ordered W0.5Mo0.5STe (Cm, No. 8) by DFT (r2SCAN) (remark: doubtful: it includes the strain energy of another functional's geometry) => formation energy from the elements -0.5 eV atom⁻¹
Li1 Sc1 Sn1 (F-43m, No. 216), v(Sc)⁰ center, 24-site supercell by MS2 => N(E) within ~0.4 eV of EF 0.363 states/eV per atom
ordered InSe0.5S0.5 (Pmn21, No. 31), (100) surface plane, thickness t = 6.0 Å by DFT-PBEsol => electron affinity 4.7 eV
TaS2, sheet by DFT-PBE => N(E) within ~0.4 eV of EF 0.426 states/eV per atom